1. InGaZnO$_4$ in a low-density amorphous state at 4.75 g/cm³, O atom (bonded to 2 In, 1 Ga and 1 Zn; 3.51 Å from the defect) at an O vacancy (charge 0; the missing O was bonded to 2 In and 1 Ga; nearest metals Ga at 1.9 Å, In at 1.9 Å, In at 2.4 Å, Zn at 3.3 Å and Zn at 3.4 Å): DFT (r2SCAN) (remark: such values missed their lab check; a learned potential made the glass; the structure isn't a minimum in HSE06; the sign means little, as η is near 1) NQCC C_Q for ¹⁷O -3.35 MHz, electric field gradient asymmetry parameter 0.91